Calculated properties

Br₃Tc (space group Pmmn) by r2SCAN+rVV10 → elastic constant (C44) 10.1 GPa, elastic constant (C55) 3.9 GPa, elastic constant (C66) 4.3 GPa
Mg2ScNpN4 (space group P2/m) by DFT (r2SCAN) → electron effective mass 2.10 m_e
Se₂TlTm (space group R3̄m) by r2SCAN+rVV10 shifted to the HSE06 gap → refractive index at long wavelengths 2.75, electronic permittivity 7.59, refractive index at 589 nm 3.01, birefringence at long wavelengths 0.123, birefringence at 589 nm 0.162, onset of direct absorption at 1 per μm 2.93 eV
PaS₄Y (space group C2/m) by r2SCAN+rVV10 → mean Bader charge (Y) 2.03 e, mean Bader charge (Pa) 2.35 e, mean Bader charge (S) -1.10 e